DFT (r2SCAN) run on rhombohedral IrK4O6 (R-3c), 193Ir nuclear gamma resonance (NGR) spectrum finished: iridium quadrupole splitting Δ = 3.41 mm/s, EFG tensor eigenvalue Vzz for Ir = 22.1 ×10²¹ V/m², (Vxx − Vyy)/Vzz at the Ir site = 0.08
DFT (r2SCAN) run on tetragonal Ir5MnV4 (P4/mmm) finished: ΔHf = -0.54 eV per atom